| crystal | symmetry | case | method | remark | result |
|---|---|---|---|---|---|
| short-circuited RuO2(100)/HfO2(001)/RuO2(100) capacitor with O-terminated electrodes and monoclinic P21/c HfO2 | - | 8 cation planes thick, clamped to the polar phase's lattice, twofold axis a along the polar phase's long axis, rutile RuO2 strained to fit the film, single domain | LDA on r2SCAN+rVV10 geometries | the same calculation in HSE06 missed its lab check; an electrode reconstructed; an interface reacted | mean of the top- and bottom-electrode barrier heights for electrons 2.52 eV; hole injection barrier averaged over the top and bottom electrodes 1.45 eV |
| BN | F-43m | Fe on B's site, net spin 5 μB at charge 0 and 4 μB at charge -1 | HISS | such values missed their lab check | lattice relaxation energy in charge state 0, starting from the relaxed structure of charge state -1 0.42 eV; Huang–Rhys factor in charge state 0, starting from the geometry of charge state -1 3.1; ħΩ (charge 0, 0/-1 configuration coordinate) 128 meV; lattice relaxation energy in charge state -1, starting from the relaxed structure of charge state 0 0.43 eV; Huang–Rhys factor in charge state -1, starting from the geometry of charge state 0 3.1; ħΩ (charge -1, 0/-1 configuration coordinate) 130 meV |
| polar orthorhombic (Pca21) Hf0.5Zr0.5O2 with Sr on 6.25% of the cation sites and compensating vacancies on 3.12% of the O sites | - | +2% biaxially strained (001) film, disorder represented by a single Hf15Zr15Sr2O62 SQS, concerted polarization flip via Pbcm as the oxygens pass between cations from one side of their plane to the other | HSE06 on r2SCAN+rVV10 geometries | not checked against measurements | transition-state energy for polarization switching, relative to the initial polar state 164.5 meV per formula unit |
| interstitial La in porous organosilicate glass (SiCOH) (methyl:Si ratio 2:3) | - | in charge state +1, EF = (E_VBM + E_CBM)/2, averaged over the most favourable site per cell | r2SCAN+rVV10 on r2SCAN geometries | not checked against measurements; the glass is a bond-switching model | E_sol (ref. bulk La) -0.87 eV; E_sol vs. isolated La atom -5.08 eV |
| Co at the Mo(110)/N-terminated wurtzite AlN(000-1) coincidence interface | - | A = 0.84 nm² per solute, coincidence lattice of 6:5 surface meshes, azimuthal rotation 19.5°, AlN strained by 1.4% and -0.6% | r2SCAN meta-GGA | this method missed its lab check; an idealized interface, with no sites tried inside the AlN | Rice-Wang change in work of separation per solute atom, solute on the Mo fracture surface (negative if embrittling) 0.08 eV; ΔW_sep (solute on the Mo fracture surface) 0.02 J/m2 |
| hydroxylated monoclinic HfO2(-111), with 2.3 terminal OH and 2.3 bridging OH per nm² | - | reaction O-H* + ZnCl2 → O-ZnCl* + HCl (first ligand exchange), cell area 1.31 nm² | transition-state theory on r2SCAN+rVV10 | this method missed its lab check on barriers; the products lie above the transition state | lg(k/s⁻¹) for passage over the barrier from the adsorbed state at 100 °C -16.2; lg(k/s⁻¹) for passage over the barrier from the adsorbed state at 200 °C -9.9; lg(k/s⁻¹) for passage over the barrier from the adsorbed state at 300 °C -5.8; lg(k/s⁻¹) for passage over the barrier from the adsorbed state at 400 °C -2.9 |
| bare Co(0001) | - | ordered monolayer of the carboxylic acid C8H8O2 (R-COOH → RCOO* + ½ H2, R = benzyl), 3.81 molecules per nm², 2 per cell | rev-vdW-DF2 | this kind of calculation missed its lab check; such changes were mostly too negative | work function shift relative to the uncoated surface -1.20 eV |
| the reaction SiF* → F* + Si* on Si-terminated tetragonal WSi2(112) precovered with 12.1 O per nm² | - | 1.24 nm² cell | harmonic transition-state theory on optB88-vdW//rev-vdW-DF2 | the same calculation in rev-vdW-DF2 missed its lab check on clean surfaces' barriers; the surface itself rearranges; the layer rearranges into a higher form than its reference, and a lower one may exist; may include a further rebuilding of the surface | log10 of the site-normalized backward rate constant in s⁻¹ at unit coverages, 300 °C 2.6 |
| a-In-W-O (In:W = 14:1) containing an H_i defect | - | 156-atom supercell, sample 2 | HSE06 (relaxed in HSE06) + transition-state theory with r2SCAN prefactors | a learned potential made the glass; the activation energy is too high, to judge by measurements on In-Ga-Zn oxides | Arrhenius activation energy of the defect diffusivity (q = +1, 100–400 °C) 0.97 eV; base-10 logarithm of the diffusivity prefactor D0 in cm²/s in the +1 charge state, 100–400 °C -1.2 |
| (0001)-oriented beta-Si3N4 with surface concentrations of 6.0 NH2/nm2 and 6.0 NH/nm2 | - | reaction N-H* + SiMe(OMe)3 → N-SiMe(OMe)2* + MeOH (first ligand exchange), cell area 1.50 nm² | HSE06-D3(BJ)//r2SCAN+rVV10 | r2SCAN+rVV10 missed its lab check on barriers; a higher saddle may lie on the way | forward barrier from the adsorbed state 1.15 eV; ETS relative to the separated reactants 0.45 eV; reverse activation barrier Ea,r with respect to the adsorbed products 0.74 eV; overall ΔE‡ including the desorption step (greatest rise from any state to any that follows it) 1.15 eV |
| otherwise uncovered silicon (001) surface with 2×1 periodicity | - | reaction SiHCl* → Si* + HCl(g) (elimination from an adsorbed fragment; the group's Cl leaves with one of its own H atoms) bridging the two atoms of one dimer (Si and Si), 2.36 nm² supercell | RPBE//r2SCAN+rVV10 | not checked against measurements; a structure isn't fully relaxed; the path was followed in a higher electronic state; the products lie above the transition state; the saddle covers only part of the step | activation energy (largest minimum-to-saddle rise) 0.84 eV |
| GaN | - | complex formed by Fe at the Ga position and Ca at the Ga position (FeGa–CaGa), charge -1, spin 5/2, about Cs symmetry, nucleus: Ga with 4 N at 1.90 to 1.96 Å, 3.21 Å from the atom with the most spin, mean of 2 alike | r2SCAN on HSE06 geometries | the isotropic part lacks core polarization; in a test radical the isotropic part was over 25% off the all-electron value | isotropic hf interaction constant a of ⁶⁹Ga 10.9 MHz; b(⁶⁹Ga) (axial hf term, A∥ = a + 2b) 1.60 MHz |